Computed values

CdCN2 (R-3m) by r2SCAN => formation energy from the elements -0.02 eV per atom
monoclinic Tl<sub>2</sub>Si<sub>2</sub>O<sub>7</sub> (C2/m, no. 12) by r2SCAN => formation energy from the elements -1.98 eV per atom
ZnScGaZrN4 (Pc) by r2SCAN => formation energy from the elements -1.14 eV per atom
monoclinic AgSbS<sub>2</sub> (C2/c, no. 15) by r2SCAN => formation energy from the elements -0.23 eV per atom [expt.: AgSbS2 (phase not stated): formation enthalpy -103 kJ/mol (298 K, EMF)]
Li3MgNi3RuO8 (Cmm2) by r²SCAN+U => formation energy from the elements -1.76 eV per atom
monoclinic Fe<sub>3</sub>Li<sub>2</sub>N<sub>3</sub> (Cm, no. 8) by r2SCAN => formation energy from the elements -0.19 eV per atom
Zn2GeO3 (Fm-3c) by r2SCAN => formation energy from the elements -1.42 eV per atom
TiCoB4 (Cmmm) by r2SCAN => formation energy from the elements -0.53 eV per atom
monoclinic Pd<sub>5</sub>Cu<sub>4</sub>Rb<sub>6</sub>S<sub>12</sub> (C2/m, no. 12) by r²SCAN+rVV10 => formation energy from the elements -0.75 eV per atom
monoclinic Cu<sub>3</sub>Ni<sub>9</sub>Ge<sub>10</sub>Si<sub>2</sub> (Pm, no. 6) by r²SCAN+rVV10 => formation energy from the elements -0.19 eV per atom
trigonal NaLi<sub>4</sub>Sc<sub>6</sub>Cr<sub>3</sub>O<sub>36</sub>C<sub>10</sub> (P-3, no. 147) by r2SCAN => formation energy from the elements -2.32 eV per atom
monoclinic Ta<sub>2</sub>Ag<sub>2</sub>Se<sub>5</sub> (P2<sub>1</sub>/c, no. 14) by r²SCAN+rVV10 => formation energy from the elements -0.64 eV per atom
trigonal Th<sub>3</sub>ScP<sub>2</sub>O<sub>3</sub>N (P3m1, no. 156) by r2SCAN => formation energy from the elements -2.86 eV per atom
YZn2MoO6 (Pc) by r2SCAN => formation energy from the elements -2.36 eV per atom
tetragonal Pt<sub>3</sub>Ni<sub>2</sub> (P4/m, no. 83) by r2SCAN => formation energy from the elements -0.10 eV per atom
CsVN2 (Fd-3m) by r²SCAN+rVV10 => formation energy from the elements -1.03 eV per atom
rhombohedral Nb<sub>7</sub>Ca<sub>9</sub>O<sub>24</sub> (R-3, no. 148) by PBEsol => formation energy from the elements -2.93 eV per atom
monoclinic Au<sub>2</sub>Mn<sub>2</sub>O<sub>5</sub> (P2/c, no. 13) by r²SCAN+U => formation energy from the elements -1.23 eV per atom
monoclinic BeCd<sub>2</sub>Te<sub>3</sub> (C2, no. 5) by r²SCAN+rVV10 => formation energy from the elements -0.48 eV per atom
monoclinic HfO<sub>7</sub>N<sub>2</sub> (P2<sub>1</sub>/m, no. 11), spin-paired calculation by r²SCAN+rVV10 => formation energy from the elements -1.25 eV per atom
Be2AlF7 (R-3) by r2SCAN => formation energy from the elements -3.64 eV per atom
orthorhombic CrV<sub>2</sub>H<sub>6</sub> (Immm, no. 71), spin-paired calculation by r2SCAN => formation energy from the elements -0.10 eV per atom
orthorhombic CoLi<sub>2</sub>N (Immm, no. 71) by PBEsol => formation energy from the elements -0.36 eV per atom
orthorhombic AlTiSc<sub>2</sub> (Cmcm, no. 63) by r2SCAN => formation energy from the elements -0.25 eV per atom